Calculated properties

compound; system; functional; remark; result
near-interface Si dangling bond backed by three Si, HfO2 on Si(001); 0.7 Å into the Si from interface 2, the lower (001) face of Si against HfO2, total charge -1, reaction: Si-H + H in a bond of the channel → bare Si + H2; HISS + transition-state theory with a kT/h prefactor; "one path at one site in one model; only one step of a longer route, starting from an intermediate; the same calculation in HSE06 missed its lab check"; "log10 of the zero-point-corrected forward rate per second (at 125 °C) -0.3; log10 of the zero-point-corrected forward rate per second (at 400 °C) 5.3"
SiO2 layer on Si0.5Ge0.5(001) strained to match silicon in-plane; Si dangling bond (backed by two Si and one Ge, a model of the Pb1 centre) near the interface, 1.0 Å into the Si0.5Ge0.5 from interface 1, total charge 0, reaction: Si• + HCl → Si-Cl + H; RPBE + transition-state theory with a kT/h prefactor; "one path at one site in one model; a route with other bond changes is lower; not checked against measurements"; "log10 of the zero-point-corrected forward rate per second (at 125 °C) -7.0; log10 of the zero-point-corrected forward rate per second (at 400 °C) 1.4; log10 of the zero-point-corrected reverse rate per second (at 125 °C) 9.1; log10 of the zero-point-corrected reverse rate per second (at 400 °C) 10.9"
O vacancy close to the Si(001)/Al2O3 interface; 2.8 Å into the amorphous Al2O3 from interface 1, the upper (001) face of Si against Al2O3, total charge +1, reaction: H in the O vacancy → the vacancy + H on a nearby anion; r²SCAN + transition-state theory with a kT/h prefactor; "one path at one site in one model; not checked against measurements"; "log10 of the zero-point-corrected forward rate per second (at 125 °C) -28.3; log10 of the zero-point-corrected forward rate per second (at 400 °C) -11.2; log10 of the zero-point-corrected reverse rate per second (at 125 °C) 5.3; log10 of the zero-point-corrected reverse rate per second (at 400 °C) 8.6"
an O vacancy near the interface of GeO2 on Ge(001); 2.1 Å into the amorphous GeO2 from interface 1, total charge 0, reaction: Ge-Ge + H2O → Ge-OH + H-Ge; HISS + transition-state theory with a kT/h prefactor; "one path at one site in one model; r2SCAN's zero-point terms may not suit the hybrids; not checked against measurements"; "log10 of the zero-point-corrected forward rate per second (at 125 °C) -10.4; log10 of the zero-point-corrected forward rate per second (at 400 °C) -0.6; log10 of the zero-point-corrected reverse rate per second (at 125 °C) -0.8; log10 of the zero-point-corrected reverse rate per second (at 400 °C) 5.1"
near-interface Si-N bond in nitrided SiO2 on Si(001); 1.5 Å into the amorphous SiO2 from interface 1, total charge 0, reaction: Si-N + NH3 → Si-NH2 + H-N; HSE06 + transition-state theory with a kT/h prefactor; "one path at one site in one model; not checked against measurements"; "log10 of the zero-point-corrected forward rate per second (at 125 °C) 3.1; log10 of the zero-point-corrected forward rate per second (at 400 °C) 7.4; log10 of the zero-point-corrected reverse rate per second (at 125 °C) 8.0; log10 of the zero-point-corrected reverse rate per second (at 400 °C) 10.2"
V_O near the a-Hf0.5Zr0.5O2/a-SiO2 interface; 1.3 Å into the amorphous Hf0.5Zr0.5O2 from interface 2, total charge +1, reaction: H in the O vacancy → the vacancy + H on a nearby anion; HISS + transition-state theory with a kT/h prefactor; "one path at one site in one model; not checked against measurements"; "log10 of the zero-point-corrected forward rate per second (at 125 °C) -23.6; log10 of the zero-point-corrected forward rate per second (at 400 °C) -8.5; log10 of the zero-point-corrected reverse rate per second (at 125 °C) 8.0; log10 of the zero-point-corrected reverse rate per second (at 400 °C) 10.3"
V_O near the a-HfO2/a-SiO2 interface; 0.6 Å into the amorphous HfO2 from interface 2, total charge 0, reaction: the O vacancy + H2 → 2 H on its cations; r²SCAN + transition-state theory with a kT/h prefactor; "one path at one site in one model; not checked against measurements"; "log10 of the zero-point-corrected forward rate per second (at 125 °C) 8.1; log10 of the zero-point-corrected forward rate per second (at 400 °C) 10.3; log10 of the zero-point-corrected reverse rate per second (at 125 °C) -13.4; log10 of the zero-point-corrected reverse rate per second (at 400 °C) -2.4"
near-interface Si dangling bond backed by three Si, HfSiO4 on Si(001); 0.5 Å into the Si from interface 2, the lower (001) face of Si against HfSiO4, total charge 0, reaction: Si• + HCl → Si-Cl + H; r²SCAN + transition-state theory with a kT/h prefactor; "one path at one site in one model; a route with other bond changes is lower; the released atom ends up bonded, not free; not checked against measurements"; "log10 of the zero-point-corrected forward rate per second (at 125 °C) 7.8; log10 of the zero-point-corrected forward rate per second (at 400 °C) 10.1; log10 of the zero-point-corrected reverse rate per second (at 125 °C) -8.8; log10 of the zero-point-corrected reverse rate per second (at 400 °C) 0.3"
a Si dangling bond (backed by two C and one N) near the interface of nitrided SiO2 on 4H-SiC(11-20); 0.6 Å into the 4H-SiC from interface 1, total charge 0, reaction: Si• + H2O → Si-OH + H; HSE06 + transition-state theory with a kT/h prefactor; "one path at one site in one model; the bonds that change differ from those named; the reactants have a lower arrangement; not checked against measurements"; "log10 of the zero-point-corrected forward rate per second (at 125 °C) 4.8; log10 of the zero-point-corrected forward rate per second (at 400 °C) 8.3"
a regular Si-Si bond near the interface of SiO2 on relaxed Si0.25Ge0.75(001); 0.7 Å into the Si0.25Ge0.75 from interface 2, total charge 0, reaction: Si-Si + HF → Si-F + H-Si; r²SCAN + transition-state theory with a kT/h prefactor; "one path at one site in one model; an end point may not be fully relaxed; not checked against measurements"; "log10 of the zero-point-corrected forward rate per second (at 125 °C) -5.7; log10 of the zero-point-corrected forward rate per second (at 400 °C) 2.1; log10 of the zero-point-corrected reverse rate per second (at 125 °C) -8.2; log10 of the zero-point-corrected reverse rate per second (at 400 °C) 0.6"
a regular As-As bond near the interface of Al2O3 on As-terminated GaAs(001); 1.0 Å into the GaAs from interface 1, the upper As-terminated (001) face of GaAs against Al2O3, total charge 0, reaction: among the atoms of As-As + HF, a step that breaks As-H and forms As-H; r²SCAN+rVV10 + transition-state theory with a kT/h prefactor; "one path at one site in one model; a more direct path may be much lower; not checked against measurements"; "log10 of the zero-point-corrected forward rate per second (at 125 °C) -8.0; log10 of the zero-point-corrected forward rate per second (at 400 °C) 0.8; log10 of the zero-point-corrected reverse rate per second (at 125 °C) -0.8; log10 of the zero-point-corrected reverse rate per second (at 400 °C) 5.0"
a regular Si-O bond near the interface of SiO2 on GaN(1-100); 1.3 Å into the amorphous SiO2 from interface 1, total charge 0, reaction: Si-O + H2O → Si-OH + H-O; HSE06 + transition-state theory with a kT/h prefactor; "one path at one site in one model; the bonds that change differ from those named; may include a change elsewhere in the stack; not checked against measurements"; "log10 of the zero-point-corrected forward rate per second (at 125 °C) -13.1; log10 of the zero-point-corrected forward rate per second (at 400 °C) -2.2; log10 of the zero-point-corrected reverse rate per second (at 125 °C) -17.6; log10 of the zero-point-corrected reverse rate per second (at 400 °C) -4.9"